{"compound": "Zr3Ru", "space_group": "Cmcm", "method": "r2SCAN", "Drude plasma energy ħΩ_p [eV]": 3.42, "Fermi velocity vF (rms) [×10⁵ m/s]": 2.84, "ρλ [×10⁻¹⁶ Ω m²]": 13.2, "ωp,min [eV]": 2.63, "maximum plasma frequency [eV]": 4.39, "ρ × λ (best axis) [×10⁻¹⁶ Ω m²]": 8.79}
{"compound": "Cu2Al3", "space_group": "R-3m", "method": "r2SCAN", "Drude plasma energy ħΩ_p [eV]": 7.12, "Fermi velocity vF (rms) [×10⁵ m/s]": 9.57, "ρλ [×10⁻¹⁶ Ω m²]": 9.93, "ωp,min [eV]": 5.49, "maximum plasma frequency [eV]": 7.81, "ρ × λ (best axis) [×10⁻¹⁶ Ω m²]": 8.50}
{"compound": "Sr2PdZn4Ge3", "space_group": "P-4m2", "method": "r2SCAN", "Drude plasma energy ħΩ_p [eV]": 3.69, "Fermi velocity vF (rms) [×10⁵ m/s]": 5.60, "ρλ [×10⁻¹⁶ Ω m²]": 24.0, "ωp,min [eV]": 2.70, "maximum plasma frequency [eV]": 4.10, "ρ × λ (best axis) [×10⁻¹⁶ Ω m²]": 20.2}
{"compound": "Ba8Pt5", "space_group": "Amm2", "method": "r2SCAN", "Drude plasma energy ħΩ_p [eV]": 1.70, "Fermi velocity vF (rms) [×10⁵ m/s]": 3.15, "ρλ [×10⁻¹⁶ Ω m²]": 56.7, "ωp,min [eV]": 1.58, "maximum plasma frequency [eV]": 1.78, "ρ × λ (best axis) [×10⁻¹⁶ Ω m²]": 49.2}
{"compound": "HfV6Sn4", "space_group": "R-3m", "method": "r2SCAN", "Drude plasma energy ħΩ_p [eV]": 2.20, "Fermi velocity vF (rms) [×10⁵ m/s]": 2.75, "ρλ [×10⁻¹⁶ Ω m²]": 30.0, "ωp,min [eV]": 1.57, "maximum plasma frequency [eV]": 2.45, "ρ × λ (best axis) [×10⁻¹⁶ Ω m²]": 24.7}
{"compound": "Hf2CuGa3", "space_group": "Cm", "method": "r2SCAN", "Drude plasma energy ħΩ_p [eV]": 3.69, "Fermi velocity vF (rms) [×10⁵ m/s]": 5.04, "ρλ [×10⁻¹⁶ Ω m²]": 18.8, "ωp,min [eV]": 3.04, "maximum plasma frequency [eV]": 4.36, "ρ × λ (best axis) [×10⁻¹⁶ Ω m²]": 14.1}
{"compound": "LaRu2SnP", "space_group": "P4/nmm", "method": "r2SCAN", "Drude plasma energy ħΩ_p [eV]": 3.66, "Fermi velocity vF (rms) [×10⁵ m/s]": 3.68, "ρλ [×10⁻¹⁶ Ω m²]": 14.8, "ωp,min [eV]": 2.63, "maximum plasma frequency [eV]": 4.08, "ρ × λ (best axis) [×10⁻¹⁶ Ω m²]": 12.3}
{"compound": "VFe3As4", "space_group": "Pm", "method": "r2SCAN", "Drude plasma energy ħΩ_p [eV]": 0.98, "Fermi velocity vF (rms) [×10⁵ m/s]": 2.13, "ρλ [×10⁻¹⁶ Ω m²]": 125, "ωp,min [eV]": 0.94, "maximum plasma frequency [eV]": 1.00, "ρ × λ (best axis) [×10⁻¹⁶ Ω m²]": 111}
{"compound": "CaZnGa", "space_group": "P63/mmc", "method": "r2SCAN", "Drude plasma energy ħΩ_p [eV]": 5.50, "Fermi velocity vF (rms) [×10⁵ m/s]": 7.89, "ρλ [×10⁻¹⁶ Ω m²]": 13.5, "ωp,min [eV]": 4.51, "maximum plasma frequency [eV]": 7.07, "ρ × λ (best axis) [×10⁻¹⁶ Ω m²]": 8.74}
{"compound": "MgZrSb2", "space_group": "Imm2", "method": "r2SCAN+rVV10", "Drude plasma energy ħΩ_p [eV]": 2.32, "Fermi velocity vF (rms) [×10⁵ m/s]": 4.98, "ρλ [×10⁻¹⁶ Ω m²]": 48.9, "ωp,min [eV]": 1.95, "maximum plasma frequency [eV]": 2.62, "ρ × λ (best axis) [×10⁻¹⁶ Ω m²]": 39.2}
{"compound": "La4N2BrCl", "space_group": "P-6m2", "method": "r2SCAN", "Drude plasma energy ħΩ_p [eV]": 2.07, "Fermi velocity vF (rms) [×10⁵ m/s]": 4.28, "ρλ [×10⁻¹⁶ Ω m²]": 54.8, "ωp,min [eV]": 0.71, "maximum plasma frequency [eV]": 2.48, "ρ × λ (best axis) [×10⁻¹⁶ Ω m²]": 39.1}
{"compound": "ScPtP", "space_group": "Pnma", "method": "r2SCAN", "Drude plasma energy ħΩ_p [eV]": 1.11, "Fermi velocity vF (rms) [×10⁵ m/s]": 3.81, "ρλ [×10⁻¹⁶ Ω m²]": 158, "ωp,min [eV]": 1.03, "maximum plasma frequency [eV]": 1.22, "ρ × λ (best axis) [×10⁻¹⁶ Ω m²]": 124}
{"compound": "SrLa4Te6", "space_group": "Cmcm", "method": "r2SCAN+rVV10", "Drude plasma energy ħΩ_p [eV]": 2.10, "Fermi velocity vF (rms) [×10⁵ m/s]": 4.10, "ρλ [×10⁻¹⁶ Ω m²]": 48.5, "ωp,min [eV]": 0.40, "maximum plasma frequency [eV]": 2.62, "ρ × λ (best axis) [×10⁻¹⁶ Ω m²]": 31.3}
{"compound": "Tb2FeC4", "space_group": "Ibam", "method": "r2SCAN", "Drude plasma energy ħΩ_p [eV]": 0.62, "Fermi velocity vF (rms) [×10⁵ m/s]": 2.17, "ρλ [×10⁻¹⁶ Ω m²]": 302, "ωp,min [eV]": 0.46, "maximum plasma frequency [eV]": 0.82, "ρ × λ (best axis) [×10⁻¹⁶ Ω m²]": 184}
{"compound": "NiFeCr4S8", "space_group": "F-43m", "method": "r2SCAN", "Drude plasma energy ħΩ_p [eV]": 0.19, "Fermi velocity vF (rms) [×10⁵ m/s]": 0.85, "spin polarization P of the electric current [%]": 99}
{"compound": "SrPd2GaGe", "space_group": "P4/nmm", "method": "r2SCAN", "Drude plasma energy ħΩ_p [eV]": 5.06, "Fermi velocity vF (rms) [×10⁵ m/s]": 6.07, "ρλ [×10⁻¹⁶ Ω m²]": 12.1, "ωp,min [eV]": 4.03, "maximum plasma frequency [eV]": 5.50, "ρ × λ (best axis) [×10⁻¹⁶ Ω m²]": 10.0}
{"compound": "Ba4GeI3", "space_group": "P2/c", "method": "r2SCAN+rVV10", "Drude plasma energy ħΩ_p [eV]": 2.36, "Fermi velocity vF (rms) [×10⁵ m/s]": 5.03, "ρλ [×10⁻¹⁶ Ω m²]": 45.4, "ωp,min [eV]": 2.26, "maximum plasma frequency [eV]": 2.51, "ρ × λ (best axis) [×10⁻¹⁶ Ω m²]": 39.6}
{"compound": "ThPtH", "space_group": "P2_1/m", "method": "r2SCAN", "Drude plasma energy ħΩ_p [eV]": 4.56, "Fermi velocity vF (rms) [×10⁵ m/s]": 5.86, "ρλ [×10⁻¹⁶ Ω m²]": 14.7, "ωp,min [eV]": 3.73, "maximum plasma frequency [eV]": 5.24, "ρ × λ (best axis) [×10⁻¹⁶ Ω m²]": 11.2}
{"compound": "Ag6Au5Ga", "space_group": "Immm", "method": "r2SCAN", "Drude plasma energy ħΩ_p [eV]": 7.44, "Fermi velocity vF (rms) [×10⁵ m/s]": 11.7, "ρλ [×10⁻¹⁶ Ω m²]": 10.7, "ωp,min [eV]": 6.81, "maximum plasma frequency [eV]": 7.76, "ρ × λ (best axis) [×10⁻¹⁶ Ω m²]": 9.94}
{"compound": "MgAgAl4", "space_group": "C2/m", "method": "r2SCAN", "Drude plasma energy ħΩ_p [eV]": 8.58, "Fermi velocity vF (rms) [×10⁵ m/s]": 12.2, "ρλ [×10⁻¹⁶ Ω m²]": 8.50, "ωp,min [eV]": 7.93, "maximum plasma frequency [eV]": 9.21, "ρ × λ (best axis) [×10⁻¹⁶ Ω m²]": 7.45}
{"compound": "Mg3Rh5B2", "space_group": "P4/mbm", "method": "r2SCAN", "Drude plasma energy ħΩ_p [eV]": 4.86, "Fermi velocity vF (rms) [×10⁵ m/s]": 6.31, "ρλ [×10⁻¹⁶ Ω m²]": 13.5, "ωp,min [eV]": 3.50, "maximum plasma frequency [eV]": 6.81, "ρ × λ (best axis) [×10⁻¹⁶ Ω m²]": 7.12}
{"compound": "Co5Al", "space_group": "C2/m", "method": "r2SCAN", "Drude plasma energy ħΩ_p [eV]": 6.15, "Fermi velocity vF (rms) [×10⁵ m/s]": 4.38, "ρλ [×10⁻¹⁶ Ω m²]": 8.04, "ωp,min [eV]": 5.91, "maximum plasma frequency [eV]": 6.36, "ρ × λ (best axis) [×10⁻¹⁶ Ω m²]": 6.98}
{"compound": "Li15Pd4", "space_group": "I-43d", "method": "r2SCAN", "Drude plasma energy ħΩ_p [eV]": 3.08, "Fermi velocity vF (rms) [×10⁵ m/s]": 4.45, "ρλ [×10⁻¹⁶ Ω m²]": 24.3}
{"compound": "Ti2Ta5", "space_group": "I4/mmm", "method": "r2SCAN", "Drude plasma energy ħΩ_p [eV]": 4.89, "Fermi velocity vF (rms) [×10⁵ m/s]": 3.56, "ρλ [×10⁻¹⁶ Ω m²]": 7.96, "ωp,min [eV]": 3.27, "maximum plasma frequency [eV]": 5.52, "ρ × λ (best axis) [×10⁻¹⁶ Ω m²]": 6.20}
{"compound": "Sc2AgAuSn2", "space_group": "Pm", "method": "r2SCAN", "Drude plasma energy ħΩ_p [eV]": 0.47, "Fermi velocity vF (rms) [×10⁵ m/s]": 1.99, "ρλ [×10⁻¹⁶ Ω m²]": 473, "ωp,min [eV]": 0.45, "maximum plasma frequency [eV]": 0.52, "ρ × λ (best axis) [×10⁻¹⁶ Ω m²]": 420}
{"compound": "CaPt3Si2", "space_group": "C2/m", "method": "r2SCAN", "Drude plasma energy ħΩ_p [eV]": 3.25, "Fermi velocity vF (rms) [×10⁵ m/s]": 4.44, "ρλ [×10⁻¹⁶ Ω m²]": 22.3, "ωp,min [eV]": 2.03, "maximum plasma frequency [eV]": 3.95, "ρ × λ (best axis) [×10⁻¹⁶ Ω m²]": 15.2}
{"compound": "LaYPd5Ge2", "space_group": "P4/mmm", "method": "r2SCAN", "Drude plasma energy ħΩ_p [eV]": 3.53, "Fermi velocity vF (rms) [×10⁵ m/s]": 4.92, "ρλ [×10⁻¹⁶ Ω m²]": 20.9, "ωp,min [eV]": 3.42, "maximum plasma frequency [eV]": 3.59, "ρ × λ (best axis) [×10⁻¹⁶ Ω m²]": 19.7}
{"compound": "Mo3PdN", "space_group": "Pm-3m", "method": "r2SCAN", "Drude plasma energy ħΩ_p [eV]": 5.68, "Fermi velocity vF (rms) [×10⁵ m/s]": 4.89, "ρλ [×10⁻¹⁶ Ω m²]": 7.76}
{"compound": "LuNiGe2", "space_group": "Immm", "method": "r2SCAN", "Drude plasma energy ħΩ_p [eV]": 4.03, "Fermi velocity vF (rms) [×10⁵ m/s]": 5.54, "ρλ [×10⁻¹⁶ Ω m²]": 17.9, "ωp,min [eV]": 2.89, "maximum plasma frequency [eV]": 4.64, "ρ × λ (best axis) [×10⁻¹⁶ Ω m²]": 13.6}
{"compound": "MnAlTe4", "space_group": "P2/m", "method": "r2SCAN+rVV10", "Drude plasma energy ħΩ_p [eV]": 2.69, "Fermi velocity vF (rms) [×10⁵ m/s]": 4.29, "ρλ [×10⁻¹⁶ Ω m²]": 31.0, "ωp,min [eV]": 1.66, "maximum plasma frequency [eV]": 3.72, "ρ × λ (best axis) [×10⁻¹⁶ Ω m²]": 16.8}
{"compound": "HfTa4Fe5", "space_group": "P4/mmm", "method": "r2SCAN", "Drude plasma energy ħΩ_p [eV]": 4.50, "Fermi velocity vF (rms) [×10⁵ m/s]": 4.40, "ρλ [×10⁻¹⁶ Ω m²]": 11.2, "ωp,min [eV]": 4.33, "maximum plasma frequency [eV]": 4.58, "ρ × λ (best axis) [×10⁻¹⁶ Ω m²]": 10.6}
{"compound": "La4SbP2O", "space_group": "Cmcm", "method": "r2SCAN+rVV10", "Drude plasma energy ħΩ_p [eV]": 2.07, "Fermi velocity vF (rms) [×10⁵ m/s]": 3.26, "ρλ [×10⁻¹⁶ Ω m²]": 39.6, "ωp,min [eV]": 0.90, "maximum plasma frequency [eV]": 2.70, "ρ × λ (best axis) [×10⁻¹⁶ Ω m²]": 24.1}